Computed values

At the HSE06 hybrid DFT level, the Ru_Ga defect in alpha-GaN (charge -1, spin 2, about Cs symmetry, nucleus: Ru with 4 N at 2.13 to 2.16 Å, part of the defect and with the most spin) (remark: transition-metal guests' couplings missed their lab check; the ground state is unsure; the orbital term is left out, and may be large) shows a ¹⁰¹Ru isotropic hyperfine constant of 63.9 MHz and a dipolar hyperfine coupling T of ruthenium-101 (A∥ = a_iso + 2T) of -8.78 MHz.